First-principles data

Co₅Pd₃ (C2/m), -4.5% uniaxial strain along [010] by PBEsol => lattice constant a 8.527 Å, cell parameter along the b axis 2.487 Å, c-axis length 9.116 Å, density 10.69 g cm⁻³, mean nearest-neighbour distance 2.473 Å, shortest bond length from Pd to its first coordination sphere 2.487 Å